DFT results

## O vacancy close to the o-HfO2(100)/a-SiO2 heterointerface, interface 2, 4.5 Å deep in orthorhombic HfO2, Hf coordination 3
HSE06 results
remark: one site in one model; this method missed its lab check
vertical +1→0 CTL above the VBM of o-HfO2: 5.03 eV
reorganisation energy released in charge state 0 after vertical charge transition from +1: 0.99 eV
vertical 0→+1 CTL above the VBM of o-HfO2: 3.00 eV
reorganisation energy released in charge state +1 after vertical charge transition from 0: 1.04 eV
mass-weighted displacement ΔQ between charge states +1 and 0: 3.6 amu^½ Å